Simulation summary

r2SCAN+rVV10 run on LaSnSe [P4/nmm] finished: unscreened plasma energy of free electrons = 4.86 eV, least unscreened plasma energy over polarisations = 1.27 eV, lowest plasmon = 13.92 eV, sunlight absorbed by an opaque piece = 51 %, daylight through a 10 nm film = 53 %, width of hyperbolic range = 0.65 eV
r2SCAN run on Sc₃C₂ [R3̄c] finished: unscreened plasma energy of free electrons = 2.30 eV, least unscreened plasma energy over polarisations = 1.63 eV, lowest plasmon = 11.48 eV, sunlight absorbed by an opaque piece = 60 %, daylight through a 10 nm film = 38 %, width of hyperbolic range = 0.14 eV
r2SCAN run on BaPt₄Zn₆ [P6̄m2] finished: unscreened plasma energy of free electrons = 4.02 eV, least unscreened plasma energy over polarisations = 3.31 eV, lowest plasmon = 12.02 eV, plasmonic quality −ε1/ε2 at 633 nm = 0.64, sunlight absorbed by an opaque piece = 30 %, daylight through a 10 nm film = 25 %
r2SCAN run on MgZr₄Rh₅ [P4/mmm] finished: unscreened plasma energy of free electrons = 4.74 eV, least unscreened plasma energy over polarisations = 3.02 eV, lowest plasmon = 11.72 eV, plasmonic quality −ε1/ε2 at 633 nm = 0.16, sunlight absorbed by an opaque piece = 42 %, daylight through a 10 nm film = 37 %
r2SCAN run on Zr2Cu2In [P4/mbm] finished: unscreened plasma energy of free electrons = 2.57 eV, least unscreened plasma energy over polarisations = 2.04 eV, lowest plasmon = 14.70 eV, sunlight absorbed by an opaque piece = 45 %, daylight through a 10 nm film = 20 %, width of hyperbolic range = 0.00 eV
r2SCAN run on NdCuIn [P6̄2m] finished: unscreened plasma energy of free electrons = 3.08 eV, least unscreened plasma energy over polarisations = 2.40 eV, lowest plasmon = 12.59 eV, sunlight absorbed by an opaque piece = 44 %, daylight through a 10 nm film = 22 %, width of hyperbolic range = 0.00 eV
r2SCAN+rVV10 run on Ba3Pd2Bi7 [Cmmm] finished: unscreened plasma energy of free electrons = 3.62 eV, least unscreened plasma energy over polarisations = 1.74 eV, lowest plasmon = 10.45 eV, plasmonic quality −ε1/ε2 at 633 nm = 0.23, sunlight absorbed by an opaque piece = 40 %, daylight through a 10 nm film = 28 %
r2SCAN run on Ag4SF2 [P2/m] finished: unscreened plasma energy of free electrons = 2.19 eV, least unscreened plasma energy over polarisations = 0.60 eV, sunlight absorbed by an opaque piece = 71 %, daylight through a 10 nm film = 68 %, width of hyperbolic range = 0.25 eV, mean interband ε2 from 800 to 2500 nm = 6.0
r2SCAN run on Ag₄Se₂F [Cmcm] finished: unscreened plasma energy of free electrons = 3.01 eV, least unscreened plasma energy over polarisations = 0.62 eV, interband onset = 0.41 eV, sunlight absorbed by an opaque piece = 63 %, daylight through a 10 nm film = 71 %, width of hyperbolic range = 0.93 eV
r2SCAN run on EuAg₂Al₃ [P6/mmm] finished: unscreened plasma energy of free electrons = 4.05 eV, lowest plasmon = 12.31 eV, plasmonic quality −ε1/ε2 at 633 nm = 0.21, sunlight absorbed by an opaque piece = 39 %, daylight through a 10 nm film = 20 %, width of hyperbolic range = 0.00 eV
r2SCAN run on Pt5Zn4In [P4/mmm] finished: unscreened plasma energy of free electrons = 6.84 eV, least unscreened plasma energy over polarisations = 6.13 eV, plasmonic quality −ε1/ε2 at 633 nm = 0.41, sunlight absorbed by an opaque piece = 35 %, daylight through a 10 nm film = 35 %, width of hyperbolic range = 0.00 eV
r2SCAN run on Mg₃IrCu₂ [P3̄m1] finished: unscreened plasma energy of free electrons = 5.52 eV, least unscreened plasma energy over polarisations = 5.09 eV, lowest plasmon = 14.53 eV, plasmonic quality −ε1/ε2 at 633 nm = 0.95, sunlight absorbed by an opaque piece = 25 %, daylight through a 10 nm film = 28 %
r2SCAN run on La₃Sc₇Pt₄ [C2/m] finished: unscreened plasma energy of free electrons = 2.04 eV, least unscreened plasma energy over polarisations = 1.82 eV, lowest plasmon = 11.97 eV, plasmonic quality −ε1/ε2 at 633 nm = 0.23, sunlight absorbed by an opaque piece = 42 %, daylight through a 10 nm film = 29 %
r2SCAN run on RuAgZn₂ [P4/mmm] finished: unscreened plasma energy of free electrons = 4.67 eV, least unscreened plasma energy over polarisations = 3.98 eV, lowest plasmon = 13.15 eV, sunlight absorbed by an opaque piece = 48 %, daylight through a 10 nm film = 32 %, width of hyperbolic range = 0.00 eV
r2SCAN run on BaCa₅Mg₆ [Cmmm] finished: unscreened plasma energy of free electrons = 3.79 eV, least unscreened plasma energy over polarisations = 3.46 eV, lowest plasmon = 9.46 eV, plasmonic quality −ε1/ε2 at 633 nm = 0.50, sunlight absorbed by an opaque piece = 32 %, daylight through a 10 nm film = 39 %
r2SCAN run on Rh₅Zn₂Sn [I4/mmm] finished: unscreened plasma energy of free electrons = 3.69 eV, least unscreened plasma energy over polarisations = 3.38 eV, lowest plasmon = 19.39 eV, plasmonic quality −ε1/ε2 at 633 nm = 0.31, sunlight absorbed by an opaque piece = 34 %, daylight through a 10 nm film = 16 %